Within hybrid DFT (HSE06), the (101) surface of RhCo2 (P4/nmm) (10.0 Å film) (remark: doubtful) is found to have a work function of 4.22 eV.
Within r2SCAN+rVV10, a (010)-oriented surface of Y-Ni-Ga compound Y2Ni2Ga (Immm) (film thickness 7.9 Å) is found to have a work function of 3.87 eV.
A (010)-oriented surface of palladium antimonide Pd3Sb2 (Ibam) (film thickness 10.9 Å) was studied in r2SCAN+rVV10, where its work function equals 4.64 eV.
A (11-20)-oriented surface of Sc-Hf-Pd compound Sc3HfPd4 (R-3m) (film thickness 11.6 Å) was studied in mTASK, where its work function equals 2.96 eV.
Within DFT-PBEsol, a (0001) thin film of La-Pt-Zn compound La2Pt6Zn (about 12 Å thick, orientation given in the ordered crystal's axes, with iridium in place of the outermost platinum) is found to have a work function of 5.50 eV.
The (100) surface of Au8Zn2Sn (C2/m) (14.1 Å film) was studied in hybrid DFT (HSE06), where its work function equals 4.86 eV.
Hf4GaGeC2 (11-20) (P-6m2) (film thickness 8.2 Å) was studied in r2SCAN+rVV10, where its work function equals 3.48 eV.
A (100) thin film of barium ruthenium iridium arsenide BaRuIrAs2 (about 8 Å thick, with copper in place of the outermost ruthenium) was studied in DFT (LDA), where its work function equals 3.44 eV.